First-principles data

When SiSe2 in P21/c is calculated with HSE06+D3, the calculated smallest direct gap is 3.451 eV.
We ran optPBE-vdW on C15 LaNi2 and found that its bulk modulus is 98 GPa.
We ran PET-OMat-S (machine-learned potential) on Ag5Pd3 in No. 38 and found that its volume is 16.8 Å³/atom.
We ran DFT-PBEsol on Fe4PtPd2Ni3 in No. 99 and found that its lowest optical phonon at the zone centre (negative if imaginary) is 53.74 cm⁻¹.